Calculated properties

Compound  Case  Method  Remark  Result
methylated a-SiO$_{2}$ slab modeling SiOCH, bearing 2.8 Si-CH$_{3}$ groups and 1.4 OH groups per nm²  reaction Ru(tmm)(CO)3 → Ru(tmm)(CO)2* + CO (Ru(tmm)(CO)3 = tricarbonyl(trimethylenemethane)ruthenium) at a full inhibitor layer of HCOOH (bound by HCOOH + OH* → CHO2* + H2O; 1.4 per nm²), less one molecule per cell,, 1.45 nm² supercell, gas pressure 10 Pa  transition-state theory on rev-vdW-DF2//r2SCAN+rVV10  not checked against measurements; an unconfirmed saddle; one patch of a glass that a learned potential made; the slab may have a lower form; with estimated vibrations  log10 of the net rate per site in s⁻¹, ignoring competing reactions (150 °C) -17.1; log10 of the net rate per site in s⁻¹, ignoring competing reactions (250 °C) -14.0; log10 of the net rate per site in s⁻¹, ignoring competing reactions (350 °C) -11.8
amorphous Si$_{3}$N$_{4}$ surface with 4.3 NH$_{2}$ nm⁻² and 4.3 NH nm⁻²  reaction N-H* + SiMe2(tBu)(NMe2) → N-SiMe2(tBu)* + HNMe2 (SiMe2(tBu)(NMe2) = (tert-butyl)(dimethylamino)dimethylsilane), 1.16 nm² supercell, gas pressure 10 Pa  transition-state theory on r2SCAN+rVV10  this method missed its lab check on sticking probabilities; its edge-sharing tetrahedra may be unusually reactive; one patch of a glass that a learned potential made; the slab has a lower form  log10 of the net rate per site in s⁻¹, ignoring competing reactions (150 °C) -14.6; log10 of the net rate per site in s⁻¹, ignoring competing reactions (250 °C) -12.4; log10 of the net rate per site in s⁻¹, ignoring competing reactions (350 °C) -10.9; log10 of the net rate per site in s⁻¹, ignoring competing reactions (450 °C) -9.9
H/Ru(0001) (θ = 1 ML, fcc hollows)  reaction BuSH → SBu* + H* (by S-H scission; BuSH = butanethiol), 1.01 nm² supercell, gas pressure 10 Pa  transition-state theory on optB88-vdW//r2SCAN+rVV10  r2SCAN+rVV10 missed its lab check on sticking probabilities; assumes that the H is carried off  log10 of the net rate per site in s⁻¹, ignoring competing reactions (150 °C) -4.6; log10 of the net rate per site in s⁻¹, ignoring competing reactions (250 °C) -3.9; log10 of the net rate per site in s⁻¹, ignoring competing reactions (350 °C) -3.4; log10 of the net rate per site in s⁻¹, ignoring competing reactions (450 °C) -3.0
a-Al$_{2}$O$_{3}$ (7.2 OH/nm²)  reaction [C6H4N3]* + MoO2Cl2 → Cl* + [C6H4N3]MoO2Cl at a full inhibitor layer of benzotriazole (bound by benzotriazole + OH* → C6H4N3* + H2O; 3.6 per nm²), less one molecule per cell,, 1.11 nm² supercell, gas pressure 10 Pa  transition-state theory on ωB97M-V//r2SCAN+rVV10  not checked against measurements; from a constrained structure, not a true saddle; one patch of a glass that a learned potential made; the slab has a lower form; with estimated vibrations  log10 of the net rate per site in s⁻¹, ignoring competing reactions (250 °C) -6.8; log10 of the net rate per site in s⁻¹, ignoring competing reactions (400 °C) -5.6; log10 of the net rate per site in s⁻¹, ignoring competing reactions (550 °C) -4.8
a-HfO$_{2}$ (6.7 OH/nm²)  reaction O-[C8H11O2Si]* + Hf(NMe2)4 → O-Hf(NMe2)3* + [C8H11O2Si]NMe2* (Hf(NMe2)4 = tetrakis(dimethylamido)hafnium) at a full inhibitor layer of trimethoxy(phenyl)silane (bound by SiPh(OMe)3 + H* → SiC8H11O2* + CH4O; 2.5 per nm²), 1.19 nm² supercell, gas pressure 10 Pa  transition-state theory on HSE06-D3(BJ)//r2SCAN+rVV10  not checked against measurements; from a constrained structure, not a true saddle; one patch of a glass that a learned potential made; the final products' energy is unknown; with estimated vibrations  log10 of the net rate per site in s⁻¹, ignoring competing reactions (150 °C) -54.9; log10 of the net rate per site in s⁻¹, ignoring competing reactions (250 °C) -45.9; log10 of the net rate per site in s⁻¹, ignoring competing reactions (350 °C) -39.7
clean W(110)  reaction SiH2I2 → SiH2I* + I* at a full inhibitor layer of butanethiol (bound by BuSH → C4H9* + S* + ½ H2; 2.7 per nm²), less one molecule per cell,, 1.48 nm² supercell, gas pressure 10 Pa  transition-state theory on r2SCAN+rVV10  not checked against measurements; the product can fall back, so it assumes a further step that takes 1 s; with estimated vibrations  log10 of the net rate per site in s⁻¹, ignoring competing reactions (250 °C) 0.4; log10 of the net rate per site in s⁻¹, ignoring competing reactions (400 °C) 0.3; log10 of the net rate per site in s⁻¹, ignoring competing reactions (550 °C) 0.3